clean Ir(111) surface, C atom (in C5H5Mg; bonded to H, 2 C and Mg; one of 5 alike) of reacted MgCp2 (split into C5H5Mg (on Ir) and C5H5 (on Ir)), coverage 0.98 × 10¹⁴ cm⁻² by r2SCAN+rVV10 (remark: other products may be lower) => C-H bond distance 1.08 angstrom, carbon–carbon bond length 1.42 angstrom, C-Mg bond distance 2.33 angstrom, vertical position with respect to the top non-H surface atom prior to adsorption 4.3 angstrom
(0001)-oriented α-Al$_2$O$_3$ with its surface hydroxylated to 15.3 bridging OH per nm², C atom (bonded to 3 H and C) of intact adsorbed AlH3(NEtMe2), coverage 0.73 × 10¹⁴ cm⁻² by r2SCAN+rVV10 => C-H bond distance 1.09 angstrom, carbon–carbon bond length 1.52 angstrom, vertical position with respect to the top non-H surface atom prior to adsorption 4.1 angstrom
($\bar{1}$11)-oriented monoclinic ZrO$_2$ after surface hydroxylation (4.5 × 10¹⁴ OH/cm² in bridging sites), C atom (bonded to 3 H and C; one of 3 alike) of intact adsorbed NEt3, coverage 0.75 × 10¹⁴ cm⁻² by r2SCAN+rVV10 => C-H bond distance 1.09 angstrom, carbon–carbon bond length 1.53 angstrom, vertical position with respect to the top non-H surface atom prior to adsorption 3.3 angstrom
fluorinated monoclinic HfO2(-111), with 18.3 F per nm², C atom (bonded to 3 H and S) of intact adsorbed MeSH, coverage 0.76 per nm² by r2SCAN+rVV10 (remark: the surface is metastable, as it has a lower form; a bond of the surface opens) => C-H bond distance 1.09 angstrom, C-S bond distance 1.82 angstrom, vertical position with respect to the top non-H surface atom prior to adsorption 1.3 angstrom
Si(100)-(2×1):H,OH with one of each on every dimer and all OH along the same edge of the row, C atom (in C10H10Ni; bonded to H and 2 C, and to Si of the surface; one of 2 alike) of reacted NiCp2 (inserted into a surface Si-Si bond), coverage 0.85 × 10¹⁴ cm⁻² by r2SCAN+rVV10 (remark: the surface is metastable, as it has a lower form; other products may be lower) => C-H bond distance 1.10 angstrom, d$_{min}$(C–C) 1.52 angstrom, longest C–C bond length 1.56 angstrom, bond length between adsorbate C and surface Si 1.91 angstrom, vertical position with respect to the top non-H surface atom prior to adsorption 0.1 angstrom
clean Co(0001) surface, C atom (in CH3; bonded to 3 H, and to 3 Co of the surface) of the adsorbed product of the step InMe3 → InMe2* + Me*, coverage 1.19 × 10¹⁴ cm⁻² by r2SCAN+rVV10 (remark: the product may have lower forms) => C-H bond distance 1.11 angstrom, min. C-Co bond length (to surface) 2.16 angstrom, d$_{max}$(C–Co_surf) 2.17 angstrom, vertical position with respect to the top non-H surface atom prior to adsorption 1.7 angstrom
clean Pd(111) surface, C atom (bonded to H, 2 C and Ru; C-C 1.44 to 1.48 Å, C-Ru 2.14 Å; one of 2 alike) of intact adsorbed Ru(EtCp)2, coverage 0.95 × 10¹⁴ cm⁻² by r2SCAN+rVV10 (remark: partly dissociated, with a bond stretched by over 18%) => C-H bond distance 1.09 angstrom, vertical position with respect to the top non-H surface atom prior to adsorption 3.1 angstrom
bare NiSi(010), in the setting Pnma, whose b is the shortest axis, C atom (in C6H7; bonded to H and 2 C, and to Ni of the surface; one of 3 alike) of reacted Pt(MeCp)Me3 (split into C2H6Pt (on Ni and Si), C6H7 (on Ni and Si) and CH3 (on Si)), coverage 0.89 per nm² by r2SCAN+rVV10 (remark: the thin slab distorts; the surface is metastable, as it has a lower form; other products may be lower) => C-H bond distance 1.08 angstrom, d$_{min}$(C–C) 1.39 angstrom, longest C–C bond length 1.46 angstrom, bond length between adsorbate C and surface Ni 2.23 angstrom, vertical position with respect to the top non-H surface atom prior to adsorption 2.3 angstrom
hydroxylated α-cristobalite SiO$_2$(101) (single silanols, 4.9 OH/nm²), C atom (in C5H5Ni; bonded to H, 2 C and Ni; one of 5 alike) of the adsorbed product of the step O-H* + NiCp2 → O-Ni(C5H5)* + CpH, coverage 0.61 × 10¹⁴ cm⁻² by r2SCAN+rVV10 (remark: the product may have lower forms) => C-H bond distance 1.08 angstrom, carbon–carbon bond length 1.42 angstrom, C-Ni bond distance 2.13 angstrom, vertical position with respect to the top non-H surface atom prior to adsorption 1.8 angstrom
clean W(110) surface, C atom (in C5H4; bonded to H and 2 C, and to 2 W of the surface; one of 2 alike) of the adsorbed product of the step C5H5* → C5H4* + H* (earlier: Cp is adsorbed alone), coverage 0.88 × 10¹⁴ cm⁻² by r2SCAN+rVV10 (remark: the product may have lower forms) => C-H bond distance 1.12 angstrom, d$_{min}$(C–C) 1.44 angstrom, longest C–C bond length 1.45 angstrom, min. C-W bond length (to surface) 2.30 angstrom, d$_{max}$(C–W_surf) 2.44 angstrom, vertical position with respect to the top non-H surface atom prior to adsorption 2.0 angstrom
beta-Si$_3$N$_4$ (0001) (clean surface), C atom (bonded to H and 2 C; C-C 1.38 to 1.42 Å) of intact adsorbed HfCp(NMe2)3, coverage 0.67 × 10¹⁴ cm⁻² by r2SCAN+rVV10 (remark: the surface is metastable, as it has a lower form; partly dissociated, with a bond stretched by over 18%; at best metastable, as a reacted form is lower) => C-H bond distance 1.08 angstrom, vertical position with respect to the top non-H surface atom prior to adsorption 3.2 angstrom
clean Cu(100) surface, C atom (in C5H5; bonded to H and 2 C, and to Cu of the surface; one of 4 alike) of reacted MgCp2 (split into C5H5Mg (on Cu) and C5H5 (on Cu)), coverage 0.99 × 10¹⁴ cm⁻² by r2SCAN+rVV10 (remark: other products may be lower) => C-H bond distance 1.08 angstrom, d$_{min}$(C–C) 1.42 angstrom, longest C–C bond length 1.43 angstrom, bond length between adsorbate C and surface Cu 2.21 angstrom, vertical position with respect to the top non-H surface atom prior to adsorption 2.2 angstrom
bare 4H-SiC(11$\bar{2}$0), C atom (bonded to 3 H and Si; one of 3 alike) of intact adsorbed SiMe3Cl, coverage 0.93 × 10¹⁴ cm⁻² by r2SCAN+rVV10 (remark: at best metastable, as a reacted form is lower) => C-H bond distance 1.09 angstrom, C-Si bond distance 1.85 angstrom, vertical position with respect to the top non-H surface atom prior to adsorption 3.5 angstrom
bixbyite (Ia-3) In$_2$O$_3$ with a hydroxylated (111) face carrying bridging OH at an areal density of 3.4 nm⁻², C atom (in C2H6GaO; bonded to 2 H, C and Ga) of the adsorbed product of the step O-GaEt2* + H2O → O-GaEt(OH)* + C2H6 (earlier: GaEt3 binds at O-H and loses Et as C2H6), coverage 0.56 × 10¹⁴ cm⁻² by r2SCAN+rVV10 (remark: the product may have lower forms) => C-H bond distance 1.09 angstrom, carbon–carbon bond length 1.53 angstrom, C-Ga bond distance 1.95 angstrom, vertical position with respect to the top non-H surface atom prior to adsorption 2.5 angstrom
clean Ru(0001) surface, C atom (bonded to 2 H, N and C; one of 8 alike) of intact adsorbed Hf(NEt2)4, coverage 0.63 × 10¹⁴ cm⁻² by r2SCAN+rVV10 => C-H bond distance 1.10 angstrom, C-N bond distance 1.49 angstrom, carbon–carbon bond length 1.52 angstrom, vertical position with respect to the top non-H surface atom prior to adsorption 2.9 angstrom
clean (10$\bar{1}$0) surface of wurtzite ZnO, C atom (in C2H5Zn; bonded to 2 H, C and Zn) of the adsorbed product of the step ZnEt2 → ZnEt* + Et*, coverage 0.75 × 10¹⁴ cm⁻² by r2SCAN+rVV10 (remark: the product may have lower forms) => C-H bond distance 1.09 angstrom, carbon–carbon bond length 1.53 angstrom, C-Zn bond distance 1.92 angstrom, vertical position with respect to the top non-H surface atom prior to adsorption 2.9 angstrom